First-principles data

Q: What does RPBE//rev-vdW-DF2 give for SiCl(ads) on tetragonal WSi2(112), Si termination (periodic surface cell of 1.24 square nanometres) (remark: not checked against measurements; the surface itself rearranges; may be far too high, as forms that rebuild the surface were set aside)?
A: The Ē_f per adsorbate (θ = 4.8 nm⁻², zero of energy: SiH4(g), HCl(g), H2(g)) is -0.78 eV.